DFT results

r²SCAN with HSE06 band edges gives the interface between InBi and GaP(110) (remark: this method failed its lab check) a ΦBn of 1.47 eV and a ΦBp of 0.77 eV. r²SCAN+rVV10 with HSE06 band edges predicts that a cubic Ag(110)/tetragonal CdAs2(110) Schottky contact (remark: this method failed a lab check: a barrier's change between two metals on one substrate) has a ΦBn of 0.21 eV and a ΦBp of 0.70 eV. r²SCAN+rVV10 with HSE06 band edges gives In(101) bonded to CaMoO4(001) a ΦBn of 0.51 eV. r²SCAN+rVV10 with HSE06 band edges gives a hexagonal HfB2(11-20)/tetragonal CaZnF4(001) Schottky contact (remark: this method failed a lab check: a barrier's change between two metals on one substrate) a ΦBn of 1.55 eV and a ΦBp of 6.27 eV. r²SCAN with HSE06 band edges predicts that the interface between Ni3Sn4 and Si(111) (remark: this method failed its lab check) has a ΦBn of 0.56 eV and a ΦBp of 0.55 eV. r²SCAN+rVV10 with HSE06 band edges predicts that a cubic LaH2(111)/hexagonal TlInS2(0001) Schottky contact (remark: this method failed a lab check: a barrier's change between two metals on one substrate) has a ΦBn of -0.36 eV and a ΦBp of 1.15 eV. r²SCAN+rVV10 with HSE06 band edges predicts that a cubic CoSi2(111)/trigonal SrMg2Sb2(0001) Schottky contact (remark: this method failed a lab check: a barrier's change between two metals on one substrate) has a ΦBn of 0.89 eV and a ΦBp of 0.41 eV. r²SCAN with HSE06 band edges predicts that the interface between Cd and AlN(10-10) (remark: this method failed its lab check) has a ΦBn of 2.76 eV and a ΦBp of 2.85 eV. r²SCAN with HSE06 band edges gives the interface between α-FeSi2 and Si(110), with Ga segregated at the interface (remark: this method failed its lab check) a ΦBn of 0.52 eV and a ΦBp of 0.60 eV. r²SCAN+rVV10 with HSE06 band edges predicts that Ir(111) bonded to BiOCl(001) has a ΦBn of 0.46 eV. r²SCAN+rVV10 with HSE06 band edges gives monolayer SnS on ZrTe2 (remark: this method failed a lab check: a barrier's change between two contacts, against spectra) a ΦBn of 1.76 eV and a ΦBp of 0.378 eV. r²SCAN+rVV10 with HSE06 band edges gives Cu(111) on Nb2O5(110) (B-type pentoxide structure) a ΦBn of 1.09 eV. r²SCAN with HSE06 band edges gives the interface between Ni3Sn4 and 6H-SiC(000-1) (remark: this method failed its lab check) a ΦBn of 1.42 eV and a ΦBp of 1.49 eV. r²SCAN with hybrid band edges gives amorphous La0.9Zr0.1O1.13N0.28 on GaN (remark: a learned potential made the glass; this method failed a lab check: barrier for electrons) a conduction band discontinuity (barrier for electrons) of 1.135 eV. r²SCAN+rVV10 with HSE06 band edges predicts that WSe2 monolayer/Ti2CCl2 (remark: this method failed a lab check: a barrier's change between two contacts, against spectra) has a ΦBn of 1.225 eV and a ΦBp of 0.524 eV. r²SCAN+rVV10 with HSE06 band edges predicts that Fe(110) bonded to WO3(−101) has a ΦBn of 0.00 eV. r²SCAN+rVV10 with HSE06 band edges gives R-3m Y2C(0001) on R-3c AlF3(0001) (remark: this method failed a lab check: a barrier's change between two metals on one substrate) a ΦBn of 1.76 eV and a ΦBp of 8.99 eV. r²SCAN+rVV10 with HSE06 band edges predicts that a cubic TaN(100)/monoclinic Sc2Si2O7(010) Schottky contact (remark: this method failed a lab check: a barrier's change between two metals on one substrate) has a ΦBn of 1.69 eV and a ΦBp of 4.70 eV. r²SCAN with HSE06 band edges predicts that the interface between Mo3Si and CdSe(10-10) (remark: this method failed a lab check: a barrier's change between two contacts on one III–V crystal; this method failed a lab check: a barrier's change between two nitrides or other such compounds on Si or Ge) has a ΦBn of -0.01 eV and a ΦBp of 1.43 eV. r²SCAN with HSE06 band edges gives the interface between PdCu3 and 3C-SiC(110) (remark: this method failed its lab check) a ΦBn of 0.56 eV and a ΦBp of 1.66 eV. r²SCAN with HSE06 band edges gives the interface between Ti5Si3 and GaAs(001) (remark: this method failed a lab check: a barrier's change between two contacts on one III–V crystal; this method failed a lab check: a barrier's change between two nitrides or other such compounds on Si or Ge) a ΦBn of 0.75 eV and a ΦBp of 0.48 eV. r²SCAN with HSE06 band edges gives the interface between ZrN and diamond(110) (remark: this method failed its lab check) a ΦBn of 4.28 eV and a ΦBp of 1.01 eV. r²SCAN+rVV10 with HSE06 band edges predicts that a cubic HfW2(110)/cubic ScAuSn(110) Schottky contact (remark: this method failed a lab check: a barrier's change between two metals on one substrate) has a ΦBn of 0.33 eV and a ΦBp of -0.17 eV. r²SCAN with HSE06 band edges gives the interface between Pt3Si and GaN(000-1) (remark: this method failed its lab check) a ΦBn of 1.36 eV and a ΦBp of 1.79 eV.